DFT results

La<sub>6</sub>IrO<sub>12</sub> (R-3), +2.4% uniaxial strain along [0001] | MACE-MPA-0+D3(BJ) (machine-learned potential) (remark: without LO-TO splitting) | top zone-centre optical mode 579 1/cm